First-principles data

Task: estimate the rSCAN result for an ultrathin sheet of BiGaTe$_{3}$ (on the lattice of BiSbTe3) (remark: doubtful).
Answer: electron affinity (EA) 4.36 eV